When hexagonal Gd3MgAlS7 [P6_3] is calculated with r²SCAN and HSE06, the static relative permittivity is 15.2.
We ran r2SCAN on hexagonal LaPdP [P6_3/mmc] and found that its electron–phonon mass-enhancement parameter λ is 0.16, its Σλ_ν/λ for the three lowest phonon branches (ν = 1–3) is 15 %, its superconducting transition temperature is 0.00 K, its superconducting critical temperature Tc (anisotropic calculation) is 0.00 K, its electronic specific heat coefficient γ including electron-phonon enhancement is 1.2 mJ/(K² mol of formula units) and its density of states at the Fermi level for both spins is 0.15 per eV per atom.
We ran r2SCAN on Pb3Zr2TiO9 [Cm] and found that its optical dielectric constant is 5.71, its ionic dielectric constant ε_ion is 85.4, its refraction index is 2.39, its double refraction is 0.072, its sub-bandgap reflectance is 0.168 and its electronic polarizability αe is 30.7 Å³ per formula unit.
We ran r²SCAN with spin–orbit coupling on holes in orthorhombic Sr2ZnAsP [Cmc2_1] and found that its largest ratio of power factor to scattering time at 300 K is 5.1 ×10¹⁰ W/(m K² s), its largest ratio of power factor to scattering time at 600 K is 16 ×10¹⁰ W/(m K² s) and its largest ratio of power factor to scattering time at 900 K is 28 ×10¹⁰ W/(m K² s).